## Si-O cleavage by aqueous acetic acid in a Si(OH)3-OSi(OH)3 cluster representing SiO2, extra explicit waters: 3, etchant: 1 M, mechanism: associative
r2SCAN-D4/SMD//B3LYP-D4 results
remark: this method missed its lab check
Gibbs energy ΔG of the post-reactive complex relative to the reactants at infinite separation (25 °C): 35.4 kJ/mol

## HfO2 (Pbcn, SG 60), film constrained in plane to the (101) net of the polar phase, biaxially strained by +1%, in its own energetically favored orientation
r2SCAN results
remark: not checked against measurements
total energy difference with respect to the Pca2_1 ferroelectric film: 42.7 meV per formula unit

## an adlayer of NO on Si/Ti-terminated C54-TiSi2(131) (axes a < b < c), 1.11 nm² cell
RPBE//rev-vdW-DF2 results
remark: not checked against measurements; at best metastable in rev-vdW-DF2
E_ads per adsorbate at 9.0 nm⁻² (average, negative = bound): -1.59 eV

## the gas-phase reaction Te(OEt)2 → Te(OH)(OEt) + C2H4
PBE0-D3(BJ) results
remark: not checked against measurements
298 K reaction enthalpy: 75.7 kJ/mol
molar reaction entropy Δ_rS_m at 298 K and 1 bar: 170 J/(mol K)